Simulation summary

As measured, CdTe (F-43m) at ambient pressure has an electron mass of 0.11 m_e (density-of-states). r2SCAN predicts that zinc-blende CdTe (at p = 1 GPa) has a conduction-band effective mass of 0.09 m_e.
PBEsol predicts that CdP2O6 (space group P-31m, #162) has a conduction-band effective mass of 0.36 m_e.
GLLB-SC gives ilmenite-type MgGeO3 (space group R-3) (at 12 GPa) a conduction-band effective mass of 0.42 m_e.
rSCAN predicts that AlYN2 (space group P3m1, #156) (biaxial ε_∥ = +1%, (0001) plane) has a conduction-band effective mass of 0.26 m_e.
When BP (zincblende, F-43m) at ambient pressure is measured, the electron mass is 0.67 m_e (300 K). GFN1-xTB (tight binding) predicts that zinc-blende BP (space group F-43m, #216) (at p = 10 GPa) has a conduction-band effective mass of 0.51 m_e.
As measured, GaP (zincblende, F-43m) at ambient pressure has an electron mass of 0.35 m_e (X minimum). LDA predicts that cubic GaP (at p = 8 GPa) has a conduction-band effective mass of 0.31 m_e.
r2SCAN predicts that cubic perovskite HgCsF3 has a conduction-band effective mass of 0.35 m_e.
r2SCAN predicts that dolomite CaMgC2O6 (space group R-3) has a conduction-band effective mass of 1.94 m_e.
Experiment gives ZnO (P63mc) an electron mass of 0.28 m_e (density-of-states). r2SCAN predicts that ZnO (space group F-43m, #216) has a conduction-band effective mass of 0.18 m_e.
r2SCAN gives matlockite-type BaFCl a conduction-band effective mass of 0.55 m_e.
WC predicts that MgZnTe2 (space group P-4m2) (+0.5% biaxial strain in the (001) plane) has a conduction-band effective mass of 0.13 m_e.
GLLB-SC gives ZnMgSe2 (space group Cm, #8) a conduction-band effective mass of 0.19 m_e.